Computed values

LDA gives tellurium-site bismuth in K$_{3}$TeH in Pm$\bar{3}$m, no. 221 (1 in 8) (remark: doubtful: differences from other cells or methods may come from unequal k-meshes, smearings or other settings) a largest spin moment on one atom of 0.426 μB.

PBEsol+DMFT gives LiNbIrAl in F-43m a theoretical band gap of 0.00 eV.

Experimentally, bulk TaRh (phase not stated) has a band gap of 0 eV (a metal, no gap). HSE06 predicts that the (001) surface of TaRh in P4/nmm (11.9 Å film) has a theoretical band gap of 0.00 eV.

r2SCAN predicts that the (100) face of Zn$_{2}$Mg$_{2}$Sr in I4/mmm, no. 139 (6.6 Å film) has a surface energy of 0.80 J/m².

r2SCAN gives CaAu3Sn3 in P21/m a shortest distance between two atoms of 2.758 Å.

HSE06 gives As substituting for Bi in CsKPb2Bi2 in Cm (1 in 12) a substitution energy of 0.10 eV.

r²SCAN+SOC gives the (11$\bar{2}$0) face of SnAuBa in P6$_{3}$/mmc, no. 194 (4.7 Å film) a surface energy of 0.65 J/m².

LDA gives Pd$_{3}$Si$_{4}$ in C2/m, no. 12 a density of states within about 0.4 eV of the Fermi level of 0.332 states/eV per atom.